Calculated properties

crystal & space group & case & functional & remark & result \\
\hline
MgO (magnesium monoxide) & Fm-3m, no. 225 & biaxially strained by +2.4% in the (001) plane & rigid-ion Morse (force field) & - & E(ε) − E(0) 10.00 meV/atom; mean in-plane stress σ$_{∥}$ (positive = tensile) 6.582 GPa \\
Rb$_{2}$PtI$_{6}$ (rubidium hexaiodoplatinate(IV)) & Fm-3m, no. 225 & biaxially strained by -3% in the (001) plane & PET-MAD-S 1.6+D3(BJ) (machine-learned potential) & - & E(ε) − E(0) 5.041 meV/atom; mean in-plane stress σ$_{∥}$ (positive = tensile) -0.757 GPa \\
CsRbPtCl$_{6}$ & F-43m, no. 216 & - & DFT (LDA) & - & mean atomic volume 25.2 Å3/atom \\
Pb$_{2}$ZnI$_{6}$ & P3m1, no. 156 & - & PBE+D3(BJ) & - & mean atomic volume 37.6 Å3/atom \\
Pb2Si3C5 & Cm & - & DFT-PBE & - & conduction-band effective mass 0.32 mₑ \\
GeBi$_{2}$Te$_{4}$ & - & sheet, +1% uniaxial strain along the shortest lattice vector & DFT-PBEsol & doubtful: the gap is so narrow that the bands may be inverted & hole effective mass (harmonic mean over directions) 0.486 mₑ \\
InSbOF5 & C2/m & +4.5% shear strain between [001] and [010] & SevenNet-0 (machine-learned potential) & - & E(ε) − E(0) 1.118 meV/atom; τ$_{shear}$ 0.545 GPa \\
Sr$_{5}$Cr$_{3}$O$_{10}$ & I4/mmm, no. 139 & - & PBE+U & - & lattice parameter a 5.352 Å; lattice constant c 17.49 Å \\